{"compound": "monoclinic H2I3ORbZn", "space_group": "Cc", "method": "MACE-MPA-0 (machine-learned potential)", "θD from the mean sound velocity [K]": 93.82}
{"compound": "orthorhombic Ag2O3", "space_group": "Fdd2", "system": "(010) facet, t_film = 6.4 Å", "method": "MACE-MPA-0+D3(BJ) (machine-learned potential)", "E_surf [J m-2]": 1.1}
{"compound": "trigonal Ga2SeTe", "space_group": "P3m1", "system": "neutral copper interstitial, 48-atom supercell, referenced to the pure elements", "method": "PBE+D4", "remark": "doubtful: it includes the strain energy of another functional's geometry", "formation energy [eV]": 1.4}
{"compound": "tetragonal Bi4BrCl3O4", "space_group": "I4mm", "method": "PBE+D3(BJ)", "direction-averaged optical dielectric constant": 6.295, "orientationally averaged refractive index in the long-wavelength limit": 2.509, "ne − no": -0.303}